Computed values

We ran DFT (LDA) on neutral antisite Al on the Ga sublattice in Ga2AlAs3 [Cm, No. 8] (30-atom host supercell, chemical potentials taken from the elemental phases) (remark: doubtful: it includes the strain energy of another functional's geometry) and found that its energy of formation is -0.30 eV.

We ran revPBE+D3(BJ) on a neutral O vacancy defect (site 2 of 5) in Bi2Se3O10 [C2/c, No. 15] (30-atom host supercell, chemical potentials taken from the elemental phases) (remark: doubtful: it includes the strain energy of another functional's geometry) and found that its energy of formation is 0.74 eV.